With DFT (r2SCAN), we obtain for O vacancy close to the Ge(001)/GeO2 interface (0.4 Å deep in the a-GeO2 layer measured from interface 1, bonded to 2 Ge) (remark: one site in one model; one charge is only metastable; not converged with the cell's size; the same calculation in HSE06 missed its lab check) a Fermi energy relative to the Ge VBM at which charge states +2 and +1 are equally stable of -0.38 eV and a Fermi energy relative to the Ge VBM at which charge states +2 and 0 are equally stable of -0.50 eV.